## KAlMo2O8 in P-3m1
PBEsol results
V/N: 16 Å3/atom

## Mo6RuAl in Pm-3, cubic
HSE12s results
remark: doubtful: the average over energy may be far from the value at the Fermi level itself, and can even change the other way
density of states within about 0.2 eV of the Fermi energy: 0.974 states/eV per atom

## SnGe4Si7 in P3m1, trigonal
vdW-DF3-opt1 results
V/N: 22 Å3/atom

## Sr2SnSiGe in Pm, monoclinic
r²SCAN results
density of states within about 0.4 eV of the Fermi energy: 0.337 states/eV per atom
maximum zone-centre vibrational frequency of the computational cell: 346.8 cm^-1
ΔH_mix relative to Sr2SnGe2 (Cmmm) and Sr2SnSi2 (Cmmm): 0.306 meV/atom

## AgTlSiSe4 in I-4, tetragonal
MS1 results
V/N: 27 Å3/atom

## YGaGe2 in P4/mmm
MS-B86bl results
density of states within about 0.2 eV of the Fermi energy: 0.350 states/eV per atom

## HfTaWMo in Pmmm, orthorhombic
r²SCAN results
remark: without LO-TO splitting
highest phonon wavenumber at q = 0 (without LO–TO splitting): 206 cm^-1

## cubic CaF2
PBEsol results
lattice thermal conductivity (κ_xx + κ_yy + κ_zz)/3 at 300 K: 8.794 W m⁻¹ K⁻¹
directionally averaged lattice thermal conductivity at 300 K without isotope scattering: 8.833 W m⁻¹ K⁻¹
experiment: thermal conductivity = 9.71 W/(m K) (298 K)

## CoNi2IrAl4 in Pmmm, orthorhombic
SevenNet-l3i5 (machine-learned potential) results
remark: without LO-TO splitting
highest phonon wavenumber at q = 0 (without LO–TO splitting): 398 cm^-1

## In2AlBN4 in Amm2, orthorhombic
PBEsol results
remark: without LO-TO splitting
highest phonon wavenumber at q = 0 (without LO–TO splitting): 794 cm^-1

## BaSrO4 in Cmmm, orthorhombic
r²SCAN results
V/N: 15 Å3/atom

## MgHg3Te4 in P-43m, cubic
r²SCAN+D4 results
ΔH_mix relative to HgTe (F-43m) and MgTe (F-43m): 12.69 meV/atom

## Ti2Se in P63/mmc, hexagonal
PET-OMAD-S (machine-learned potential) results
minimum optical phonon frequency ω_min at the Γ point (imaginary modes negative): 91.31 cm^-1

## Ca2Sn2SbP in P4mm, tetragonal
PBEsol results
intrinsic resistivity at 300 K: 32 micro-ohm cm

## HgZn3Te4 in R3m, rhombohedral
LDA results
V/N: 29 Å3/atom

## LaIr2Al2 in I4/mmm
HISS+SOC results
density of states within about 0.2 eV of the Fermi energy: 0.425 states/eV per atom